{"formula": "BaSrCrO4", "sg": "P21/m", "case": "(010) surface, 8.7 Å film", "xc": "HSE", "IP [eV]": 4.9}
{"formula": "K2VBr6", "case": "(111) film, about 12 Å thick (on the ordered crystal's own axes), with Rb for the outermost K", "xc": "HSE", "IP [eV]": 6.7}
{"formula": "CaFeGe2O6", "sg": "C2/c", "case": "(001) surface, 5.2 Å film", "xc": "r²SCAN", "IP [eV]": 5.2}
{"formula": "Y2Cu2O5", "sg": "C2/m", "case": "(010) surface, 7.8 Å film", "xc": "HSE", "remark": "doubtful: this k-mesh is coarse for a metal", "IP [eV]": 4.7}
{"formula": "tetragonal Zn₃BeTe₄(1 0 0)", "sg": "I-42m", "case": "film thickness 8.9 Å", "xc": "HISS", "IP [eV]": 6.2}
{"formula": "monoclinic Sn₃S₃Se₂Te", "sg": "Cm", "case": "atomically thin sheet, 2-layer-thick film", "xc": "r²SCAN+rVV10", "remark": "doubtful", "IP [eV]": 5.9}
{"formula": "monoclinic CuLi₅O₄(1 0 0)", "sg": "C2/m", "case": "film thickness 6.7 Å", "xc": "HSEsol", "IP [eV]": 6.6}
{"formula": "KCl2", "sg": "C2/m", "case": "(001) surface, 8.8 Å film", "xc": "HSE", "IP [eV]": 8.0}
{"formula": "trigonal Y₂SSeH₂(11-20)", "sg": "P-3m1", "case": "film thickness 9.4 Å", "xc": "HSE", "IP [eV]": 5.4}
{"formula": "monoclinic AlGa₃InP₅(0 1 0)", "sg": "Cm", "case": "film thickness 7.8 Å", "xc": "GGA-PBEsol", "IP [eV]": 5.4}
{"formula": "tetragonal Ga₂Ca₃O₆(1 0 1)", "sg": "I4/mmm", "case": "film thickness 7.4 Å", "xc": "DFT-LDA", "IP [eV]": 5.6}
{"formula": "trigonal Ga₃BN₃P(11-20)", "sg": "P3m1", "case": "film thickness 7.9 Å", "xc": "HISS", "IP [eV]": 5.7}
{"formula": "tetragonal In₂ZnGeN₄(1 0 0)", "sg": "I-42m", "case": "film thickness 9.5 Å", "xc": "HSE", "IP [eV]": 6.2}
{"formula": "TiSn4S5Se5", "case": "sheet", "xc": "HISS", "IP [eV]": 6.8}
{"formula": "monoclinic InTlF₃(1 1 0)", "sg": "C2/m", "case": "film thickness 8.4 Å", "xc": "HISS", "IP [eV]": 6.9}
{"formula": "cubic MgLiN(1 1 0)", "sg": "F-43m", "case": "film thickness 8.8 Å", "xc": "r²SCAN+rVV10", "IP [eV]": 4.3}